HSE06 at r2SCAN's lattice gives a F-for-O substitution next to a Sn-for-Si substitution in low quartz (silicon(IV) oxide) (defect charge +1, C1 point symmetry) a F–Si bond length at the defect of 1.584 angstrom.
PBEsol on HSE06 geometries predicts that a S-for-O substitution in bixbyite indium sesquioxide in No. 206 (charge +3, spin 1/2, about C1 symmetry, nucleus: S with 1 O at 1.59 Å and 3 In at 2.51 to 2.63 Å, part of the defect and with the most spin) (remark: this charge is never the stable one) has a quadrupole coupling constant (QCC) eQV_zz/h for sulfur-33 of 39.7 MHz and a Voronoi spin population of the atom of 0.357 electrons.
transition-state theory on rev-vdW-DF2//r2SCAN+rVV10 predicts that the reaction OH* + Hacac → acac* + H2O (Hacac = acetylacetone (enol)) on hydroxylated m-ZrO2(-111) surface (4.5 bridging OH/nm²) (10 Pa gas pressure, 1.33 nm² cell) (remark: this method missed its lab check on sticking probabilities; an upper limit; no saddle was found; with estimated vibrations) has a log10 of the net rate per site in s⁻¹ at 150 °C, ignoring competing reactions of 4.3, a log10 of the net rate per site in s⁻¹ at 250 °C, ignoring competing reactions of 4.1, a log10 of the net rate per site in s⁻¹ at 350 °C, ignoring competing reactions of 3.9 and a log10 of the net rate per site in s⁻¹ at 450 °C, ignoring competing reactions of 3.6.
B2GP-PLYP-D3(BJ)//ωB97X-D3(BJ) gives electron-impact ion-pair formation from gas-phase C2H4 giving C2H3⁺ and H⁻ (parent molecule: ethylene) (remark: not checked against measurements) a thermochemical threshold at 0 K of 12.71 eV.
LAK ΔSCF on r2SCAN geometries predicts that an O atom (neighbours Ga at 1.88 Å (which has 4 O), In at 2.11 Å (5 O), In at 2.25 Å (6 O); 3.24 Å from the defect) at an O vacancy holding one H (charge -1; as H on metal; the missing O was bonded to 2 In and 2 Zn; nearest metals Zn at 2.0 Å, Zn at 2.1 Å, In at 2.1 Å, In at 2.3 Å and In at 3.7 Å) in a-In–Ga–Zn–O with cation ratio In:Ga:Zn = 5:1:6 (remark: not checked against measurements; a learned potential made the glass; metals trap two of the electrons, and in HSE06 such forms are almost never as stable as charge +1; includes a lasting rearrangement of the glass; without the cell's charged background, about 0.2 eV higher per unit of positive charge) has an EB(O 1s) − ⟨EB(O 1s, defect-free film)⟩ of -0.02 eV.
ωB97X-D3(BJ) gives the reactant complex of the gas-phase protolysis Cu(iPr-amd) + HI → CuI + HiPr-amd (singlet; HiPr-amd: N,N'-diisopropylacetamidine, iPr-amd: N,N'-diisopropylacetamidinate) a d(Cu–N) for the bond broken by the reaction of 1.96 angstrom, a Mayer bond order of the reaction's scissile Cu–N bond of 1.09, a d(H–I) for the bond broken by the reaction of 1.88 angstrom, a Mayer bond order of the reaction's scissile H–I bond of 0.37, a Cu-I bond distance (bond that forms during the reaction) of 2.45 angstrom and a bond order (Mayer) of the Cu–I bond formed on going from reactants to products of 0.80.
PBE0-D3(BJ)//ωB97X-D3(BJ) gives gaseous CoCp(N2) (name: (cyclopentadienyl)(dinitrogen)cobalt) (remark: not checked against measurements; not a one-electron transition, so may not be a spectrum's first strong band) a VDE (anion) of 0.73 eV.
HSE06 + Boltzmann transport with a constant mean free path gives Ga4Ni4Ca3 in No. 217 (r²SCAN geometry) (remark: the same calculation in r2SCAN missed its lab check) an ordinary low-field Hall coefficient RH at 295 K (negative for electrons) of -3.48 ×10⁻¹⁰ m³/C.
r2SCAN+rVV10//rev-vdW-DF2 predicts that the reaction Al(CH3CH(CH2)CH3)2Cl* → Al(CH3CH(CH2)CH3)Cl* + CH3CH(CH2)CH3* on Al/Ni-terminated NiAl(110) (remark: the same calculation in rev-vdW-DF2 missed its lab check) has a transition-state energy relative to the adsorbed reactant of 0.27 eV and a transition-state energy referenced to the vapour-phase reactant of -1.39 eV.
PW6B95-D3(BJ)//ωB97X-D3(BJ) gives the reactant complex of the gas-phase abstraction Ga(CH3)3 + OH → Ga(CH2)(CH3)2 + H2O (doublet) (remark: not checked against measurements) an enthalpy change from the free reactants at 298 K of -156.6 kJ/mol.
harmonic transition-state theory on rev-vdW-DF2 gives the dissociation of adsorbed CH3OH into adsorbed CH3O and H on the Co/Si-terminated CoSi(100) surface (remark: this method missed its lab check on barriers) a 200 °C forward rate constant, log10(k/s⁻¹) of 6.5, a 300 °C forward rate constant, log10(k/s⁻¹) of 7.5, a 400 °C forward rate constant, log10(k/s⁻¹) of 8.3, a log10 of the reverse rate constant in s⁻¹ at 300 °C, per site at unit coverages of 3.3 and a common logarithm of the reaction probability per molecule striking the surface from the gas at 300 °C of -2.0.
HSE06 gives a carbon divacancy in β-carborundum (ground-state configuration in each charge state) (remark: not checked against measurements) an Ω_rel for q = +2 with EF at the valence-band maximum of -2.5 Å3, a ΔV_rel (q = +2, EF = EC) of -3.4 Å3, a minimum dE_f/dε over defect orientations for biaxial tensile strain in the (001) plane, q = +2, EF at the VBM of 17 meV/%, a biaxial strain coefficient of the defect formation energy ((001) plane, tensile positive), highest value over all orientations, charge state +2, Fermi energy at the valence-band edge of 112 meV/%, a rate of change of the formation energy with uniaxial-stress tensile strain along [110], q = +2, Fermi energy at the valence band edge, lowest value over orientations of -116 meV/% and a maximum strain derivative of the defect formation energy over orientations, uniaxial tension along [110], charge state +2, Fermi level at the VBM of 134 meV/%.
rev-vdW-DF2 predicts that Al(CH3)2Cl adsorbed on Al/Ir-terminated IrAl(110) has a closest Al(ads)–Ir(surf) contact of 2.48 angstrom, a shortest adsorbate-surface Al-Al bond length of 2.86 angstrom, a closest C(ads)–Ir(surf) contact of 2.22 angstrom, a closest Cl(ads)–Al(surf) contact of 2.52 angstrom, a largest Al-C bond length inside the adsorbate of 2.48 angstrom and an Al–Cl bond distance in the adsorbate of 2.28 angstrom.
r2SCAN+rVV10 gives the reaction SiH2(NEt2)2 → SiH(NEt2)2* + H* (SiH2(NEt2)2 = bis(diethylamino)silane) on bare (0001) face of ruthenium (surface cell area 1.57 nm²) (remark: not checked against measurements) an energy of the adsorbed products relative to the separated reactants of -4.44 eV.
ωB97M-V//ωB97X-D3(BJ) gives the gas-phase dissociation AlH2(NMe3)⁻ → AlH(NMe3) + H⁻ (remark: not checked against measurements) an energy of dissociation at 0 K of 1.98 eV.
r2SCAN+rVV10 predicts that the reaction Ru(tmm)(CO)3 → Ru(tmm)(CO)2* + CO (Ru(tmm)(CO)3 = tricarbonyl(trimethylenemethane)ruthenium) at a full inhibitor layer of ethanol (bound by EtOH + OH* → C2H5O* + H2O; 4.1 per nm²), less one molecule per cell, on amorphous TiO2 with 4.1 OH per nm² (1.46 nm² cell) (remark: an unconfirmed saddle; one patch of a glass that a learned potential made) has a transition-state Ru–O distance (reacting atoms) of 2.96 angstrom and a transition-state Ru–C distance (reacting atoms) of 3.05 angstrom.